Simulation summary

gaseous InCl(NH2), name: amidochloroindium; ωB97M-V//ωB97X-D3(BJ); In 5s character of the vertically ionized orbital 40 %; In 5p character of the vertically ionized orbital 20 %; N 2p character of the vertically ionized orbital 16 %; Cl 3p character of the vertically ionized orbital 15 %; share of the vertical-ionization hole orbital not accounted for by the isolated atoms' occupied shells 6 %; RMS radius of the orbital vacated by vertical ionization 2.0 Å
gaseous InMe(OiPr), name: isopropoxo(methyl)indium; ωB97M-V//ωB97X-D3(BJ); In 5s character of the vertically ionized orbital 32 %; In 5p character of the vertically ionized orbital 25 %; C 2p character of the vertically ionized orbital 19 %; O 2p character of the vertically ionized orbital 12 %; share of the vertical-ionization hole orbital not accounted for by the isolated atoms' occupied shells 7 %; RMS radius of the orbital vacated by vertical ionization 2.0 Å
gaseous InCl(PH3), name: chloro(phosphine)indium; ωB97M-V//ωB97X-D3(BJ); In 5s character of the vertically ionized orbital 46 %; Cl 3p character of the vertically ionized orbital 28 %; In 5p character of the vertically ionized orbital 11 %; P 3p character of the vertically ionized orbital 8 %; RMS radius of the orbital vacated by vertical ionization 2.2 Å